Simulation summary

The (01-12) surface of Ta5Ga2C3 (space group R-3m) was studied in DFT (r2SCAN) (remark: on (01−12), with the saddle 0.34 eV below the gas), where its r²SCAN barrier height Eb for dissociative chemisorption of gaseous H2O equals 0.00 eV. Within DFT (r2SCAN), a neutral vacancy on the O sublattice (V(O)) in Ruddlesden-Popper Ba2SnO4 (oxygen-rich environment) is found to have a defect formation enthalpy ΔHf of 4.8 eV.